Calculated properties

Crystal	Space group	Theory	net magnetic moment μ [μB per atom]
TaNi2Te2	Pnma	r²SCAN+rVV10	0.0